DFT results

crystal, space group, method, formation enthalpy [eV per atom]
NiLuC₂, Amm2, DFT-PBEsol, -0.38